First-principles data

When interstitial Ru in diamond cubic Si (space group Fd-3m) (charge -1, spin 1/2, about D2d symmetry, nucleus: Ru with 10 Si at 2.44 to 2.73 Å, part of the defect and with the most spin) is calculated with PBEsol on HSE06 geometries, the site spin magnetisation (Voronoi-cell integration) is 0.372 electrons.
When W on Si's site in 4H-SiC (space group P63mc) (4H polytype, charge -1, spin 3/2, on the hexagonal site of Si, about C3v symmetry, nucleus: Si with 4 C at 1.85 to 1.90 Å, 3.11 Å from the atom with the most spin, mean of 6 alike) is calculated with DD-PBE0 on HSE06 geometries, the site spin magnetisation (Voronoi-cell integration) is 0.038 electrons.